Crystal	Space group	System	measured	Functional	Remark	Largest spin moment on one atom [μB]
gamma-manganese sulfide	P63mc, hexagonal	under 1.5 GPa	MnS (wurtzite, P63mc) at ambient pressure: ordered moment = 5 μB (for Mn)	mBEEF	not the ground state	4.514